DFT results

Compound & System & Functional & Remark & Result \\
\hline
SiO$_{2}$(101) (α-cristobalite, single SiOH: 4.9 nm⁻²) & C atom (in C9H17N2O3Ti; bonded to 3 H and N; one of 4 alike) of the adsorbed product of the step O-Ti(C5H5)(NMe2)2* + O3 → O-Ti(NMe2)2(C5H5O3)* (earlier: TiCp(NMe2)3 binds at O-H and loses NMe2 as HNMe2), adsorbed at a surface density of 0.61 × 10¹⁴ per cm² & PBEsol ΔSCF on r2SCAN+rVV10 geometries & not checked against measurements; the product may have lower forms & core-level C 1s binding-energy shift (relative to C bonded to 3 H and N in gaseous TiCp(NMe2)3) 0.53 eV \\
Mo(110) (clean surface) & C atom (bonded to H and 2 C, and to 2 Mo of the surface; one of 2 alike) of intact adsorbed CpH, adsorbed at a surface density of 0.89 × 10¹⁴ per cm² & PBEsol ΔSCF on r2SCAN+rVV10 geometries & not checked against measurements & core-level C 1s binding-energy shift (relative to C bonded to H and 2 C in gaseous CpH, C-C 1.35 to 1.49 Å, after adding the adsorbate-free surface's work function) -0.94 eV \\